First-principles data

| formula | space group | case | functional | remark | result |
|---|---|---|---|---|---|
| solid Hf2(C8H20N2Si)4 (C8H20N2Si has SMILES CC(C)[N-][Si](C)(C)[N-]C(C)C) | - | molecular crystal, space group P21/c, 4 formula units per primitive cell, hypothetical packing copied from the Zr analogue | rev-vdW-DF2 | - | mean Hf-N bond length 2.182 Å; mean bridged Hf-Hf distance 3.487 Å; shortest intermolecular H-H contact 2.02 Å; shortest intermolecular C-H contact 2.73 Å; shortest intermolecular C-C contact 3.50 Å |
| hexagonal MoC | #187 | vacancy-assisted Ir migration, Mo-site species + V_Mo pair, chemical-potential range cut off by elemental precipitation or spontaneous vacancies, stability against other compounds not imposed | optB86b-vdW on r2SCAN geometries | the same calculation in r2SCAN missed its lab check; diffusion in real samples may be far faster | activation energy of diffusion with equilibrium vacancies (Mo-rich) 9.12 eV; activation energy of diffusion with equilibrium vacancies (C-rich) 8.67 eV |
| cubic CdSe | #216 | tensile axis ∥ [111], all other σij = 0 | r2SCAN | this method missed its lab check | ideal tensile strength (first peak of the true stress) 8.64 GPa; ratio of the ideal strength to the Young's modulus 0.145 |
| clean (111) surface of aluminum | - | C atom (in CO; bonded to O, and to Al of the surface) of the adsorbed product of the step CoCp(CO)2 → Co(C5H5)(CO)* + CO*, adsorbed at a surface density of 0.91 × 10¹⁴ per cm² | r2SCAN ΔSCF on r2SCAN+rVV10 geometries | not checked against measurements; the product may have lower forms | core-level C 1s binding-energy shift (relative to C bonded to O and Co in gaseous CoCp(CO)2, after adding the adsorbate-free surface's work function) -3.03 eV; initial-state part of the C 1s shift (relative to C bonded to O and Co in gaseous CoCp(CO)2, after adding the adsorbate-free surface's work function) 0.67 eV; final-state (screening) part of the C 1s shift (relative to C bonded to O and Co in gaseous CoCp(CO)2, after adding the adsorbate-free surface's work function) -3.70 eV |
| clean C54-TiSi2(001) slab | - | surface Ti atom (bonded to H and 8 Si, and to C of the adsorbate; level with the adsorbate-free surface's top heavy atom; one of 2 alike) beside intact adsorbed Ta(NMe2)5, adsorbed at a surface density of 0.64 × 10¹⁴ per cm² | RPBE ΔSCF on r2SCAN+rVV10 geometries | its lab check passed, but had no case like this; the thin slab distorts; the surface is metastable, as it has a lower form; its calibration, in a metal, may not carry over; at best metastable, as a reacted form is lower | core-level Ti 2p3/2 binding energy (from the Fermi level, calibrated to one measured line) 453.82 eV |
| fivefold-coordinated site on GaF3(01-12) | - | ligand transfer F* + AlCl(CH3)2 → Cl* + AlF(CH3)2, which hands Cl to a top Ga atom (originally bonded to 5 F; already with 2 Cl in place of as many F), 2.01 nm² surface cell | HSE06-D3(BJ)//r2SCAN+rVV10 | not checked against measurements; other bonds change too; the ligand ends on another atom | reaction energy (from the separated reactants to the separated products) -0.54 eV |
| hexagonal Ti | #194 | Ti-site Re at the energy barrier top for 1/3[-12-10] shear on (10-10) | r2SCAN | not checked against measurements; a lower structure may be missing; this method probably overstates the magnetism | segregation energy (on the site nearest the fault plane, negative if bound) -0.474 eV; segregation energy (on the lowest site near the fault, negative if bound) -0.654 eV |
| substitutional Mn on the Al site at the Σ7(321)[-111] symmetric tilt grain boundary in CsCl-type RuAl | - | solute concentration per unit boundary area: 3.0 nm⁻² | r2SCAN | the solute's site lies off the boundary plane | shortest Mn-Ru distance 2.50 Å; shortest Mn-Al distance 2.72 Å; Bader charge of the Mn solute 0.64 e; expansion normal to the boundary, relative to the clean one -0.03 Å; magnetic moment of the Mn solute 3.22 μB |
| clean GaAs(110) slab | - | C atom (bonded to 2 H, C and Ga; C-C 1.53 Å, C-Ga 1.99 Å; one of 2 alike) of intact adsorbed GaEt3, adsorbed at a surface density of 0.74 × 10¹⁴ per cm² | r2SCAN ΔSCF on r2SCAN+rVV10 geometries | its lab check passed, but had no case like this; at best metastable, as a reacted form is lower | core-level C 1s binding energy (from the vacuum level of the adsorbate-free surface, calibrated to one measured line) 288.24 eV |
| the aqueous oxidation of the Ge-Ge bond of Ge(GeH3)3-GeH3 (a cluster model of germanium) by peracetic acid with HF | - | 3 further explicit waters, etchant at 1 mol/L, its parts already together, one-step oxidation | LC-ωPBE-D3(BJ)/SMD//B3LYP-D4 | this method missed its lab check; B3LYP-D4 and ωB97M-V disagree, so the saddle may be misplaced; ωB97M-V's barriers for Ge and SiGe are far above those from measured etch rates | Gibbs energy barrier at 25 °C (largest rise from the reactants or any minimum reached first) 177.0 kJ/mol; log10 of the Eyring rate per bond in s⁻¹ (25 °C, 1 mol/L of preassociated etchant) -18.2 |
| the aqueous cleavage of the Hf-O bond of Hf(OH)3-OHf(OH)3 (a cluster model of HfO2) by HF | - | 2 further explicit waters, etchant at 1 mol/L, an alternative to the lowest path found, a path on which the metal first binds the new group | r2SCAN-D4/SMD//B3LYP-D4 | this method missed its lab check; the metal has fewer neighbors than in many solids, so may react far more easily than its film; the metal may hold too few waters; ωB97M-V's barriers on metals are below measured ones; forms with a further bridge, which can be much lower, were left out | Gibbs energy barrier at 25 °C (largest rise from the reactants or any minimum reached first) 47.0 kJ/mol |
| otherwise hydrogen-terminated Si(110) surface | - | band of the Si-H stretch of SiH bonded to three Si (mixed with the As-H stretch of AsH2 bonded to Ge; 2 modes per cell) at the reacting site after the step AsH3(g) → AsH2* + H* (at two bonded surface atoms (bare Ge and bare Ge)), cell area 1.3 nm² | PBEsol | not checked against measurements; the product may have lower forms | infrared intensity (per cell, field normal to the surface) 6.6 km/mol |
| Si2CN4 | Aea2 | Ir on Si's site | HSE06 | - | distance from the Ir atom to its nearest neighbour, N (charge +1) 1.83 Å; displacement of the Ir atom from the lattice site (charge +1) 0.27 Å; distance from the Ir atom to its nearest neighbour, N (charge 0) 1.90 Å; displacement of the Ir atom from the lattice site (charge 0) 0.37 Å; distance from the Ir atom to its nearest neighbour, N (charge -1) 1.99 Å; displacement of the Ir atom from the lattice site (charge -1) 0.48 Å |
| (La, Mo)-codoped t-ZrO2 (P42/nmc) with dopants on 12.5% and 6.25% of cation sites, respectively | - | relaxed lattice parameters and positions (zero stress), one Zr26La4Mo2O64 SQS, no configurational averaging | r2SCAN+rVV10 | the tetragonal cell is distorted, and is tetragonal only on average | effective coordination number of La 7.7; mean bond length of La 2.422 Å; effective coordination number of Zr 6.5; mean bond length of Zr 2.152 Å; effective coordination number of Mo 4.4; mean bond length of Mo 1.826 Å |
| Pca2_1 Hf0.5Zr0.5O2(111) ferroelectric capacitor with Pt(111) electrodes under short-circuit boundary conditions | - | 6 cation planes thick, ordered alloy, fcc Pt strained to fit the film, abrupt single-domain model, polarization counted from cubic fluorite, with 1/2 O added for each outermost cation at its top interface, at the bottom electrode | PBEsol on r2SCAN+rVV10 geometries | the same calculation in r2SCAN+rVV10 missed its lab check; an electrode reconstructed; includes any change in the interface's bonding | change in the electron barrier on polarization switching (pointing away from the electrode minus toward it) 0.20 eV |
| a-In–Ga–Zn–O with cation ratio In:Ga:Zn = 1:3:6 | - | O atom (neighbours Ga at 1.82 Å (which has 4 O), Ga at 1.83 Å (3 O), Zn at 2.08 Å (4 O); 2.69 Å from the defect) at an O vacancy holding one H (charge +1; as H on metal; the missing O was bonded to 2 Ga and 1 Zn; nearest metals Ga at 1.8 Å, Ga at 1.8 Å, Zn at 2.6 Å, Zn at 3.2 Å and Ga at 3.4 Å) | r2SCAN | such values missed their lab check; a learned potential made the glass | quadrupole coupling C_Q of ¹⁷O 5.90 MHz; field-gradient asymmetry η 0.57 |
| ZrSiO4 | I41/amd | vacancy of Zr, net spin 0 μB at charge -2 and 1 μB at charge -3 | HSE06 | a lower electronic state was found; one charge is never the lowest (negative U); such values missed their lab check | relaxation energy (charge -2, from the geometry of charge -3) 2.65 eV; relaxation energy (charge -3, from the geometry of charge -2) 4.54 eV |
| restructured amorphous Si3N4 surface bearing NH2 and NH following exchange of 0.9 NH2 per nm² for bromine | - | 1.16 nm² surface cell | r2SCAN+rVV10 | one patch of a glass that a learned potential made; the starting surface has a lower form | shift of the vacuum level from the unmodified surface (against the potential deep in the slab) 0.24 eV |
| wet-etch reaction in which aqueous HF2⁻ breaks the Si-Si bond of silicon modeled as a Si(SiH3)(OH)2-SiH3 cluster | - | 6 additional explicit water molecules, 1 M etchant, associative mechanism | r2SCAN-D4/SMD//B3LYP-D4 | this method missed its lab check; the change with temperature is unreliable | log10 of the Eyring rate per bond in s⁻¹ (80 °C, 1 mol/L of etchant) 3.4 |
| the aqueous equilibrium [Pt(C2H4NO2)(H2O)2]⁺ + C2H4NO2⁻ ⇌ [Pt(C2H4NO2)2] + 2 H2O | - | ligand, in any protonation state: glycinate | PBE0-D3(BJ)/SMD//B3LYP-D4 with no outer waters | the same calculation in ωB97M-V/SMD missed its lab check; the method's mean absolute error on like measurements is 10.0 log units | log10 of the binding constant at 25 °C 25.6 |
| non-crystalline Ga-Zn oxide of metal composition Ga:Zn = 1:2 | - | H atom (neighbours Zn at 1.66 Å (which has 3 O), Zn at 1.71 Å (3 O); nearest O at 2.68 and 2.96 Å) at an O vacancy holding one H (charge +1; as H on metal; the missing O was bonded to 4 Zn; nearest metals Zn at 1.7 Å, Zn at 1.9 Å, Zn at 2.1 Å, Zn at 2.4 Å and Zn at 3.4 Å) | r2SCAN | such values missed their lab check, which had only other elements; a learned potential made the glass | quadrupole coupling C_Q of ²H 0.051 MHz; field-gradient asymmetry η 0.71 |
| B-Nb2O5 | - | Co replacing Nb | DD-RSH-CAM | less sure for a partly filled d or f shell; this method missed its lab check | transition level above valence band (-1/-2) 2.16 eV; transition level below conduction band (-1/-2) 2.66 eV; transition level above valence band (-2/-3) 2.74 eV; transition level below conduction band (-2/-3) 2.08 eV |
| ZrB2 | P6/mmm | cleavage on the (10-10) plane, AlB2-type structure, cut between atomic planes 0.91 Å apart, with B outermost on one side and Zr on the other | r2SCAN | r2SCAN probably overstates the clean faces' magnetism | traction (at a rigid opening of 1.4 Å) 28.4 GPa; traction (at a rigid opening of 1.9 Å) 18.5 GPa; traction (at a rigid opening of 2.6 Å) 11.0 GPa; traction (at a rigid opening of 3.6 Å) 4.38 GPa |
| GaN | P63mc | recoiling N atom, wurtzite structure, bonded to 4 Ga, 192-atom cell at 0 K, kicked about 3° off [11-20], 38° from pointing at a bonded neighbour, on a line that passes 0.2 Å from the N atom 3.2 Å ahead | r2SCAN molecular dynamics | not checked against measurements; may be off, as a trajectory didn't conserve energy well; from the kinematics of one head-on collision with a free atom | minimum Xe ion energy to give the threshold recoil (for any lasting damage) 43.1 eV; minimum electron energy to give the threshold recoil (for any lasting damage) 88.1 keV |